First-principles data

SmAgSe2 (R-3m, No. 166); DFT-PBEsol; DOS within ~0.2 eV of E_F: 2.528 states/eV per atom; average electron speed at the Fermi level: 0.605 10⁵ m/s; spin polarization near the Fermi level: 93.13 %; highest spin magnetic moment among all atomic sites: 5.266 μ_B
VTa2HfO8 (C222, No. 21); DFT-r2SCAN; density ρ: 7.623 g/cm³; mean NN distance: 1.999 angstrom; a: 5.591 angstrom; lattice parameter b: 10.02 angstrom; c-axis lattice parameter: 5.596 angstrom; average distance from the Ta site to its 6 nearest neighbors: 1.998 angstrom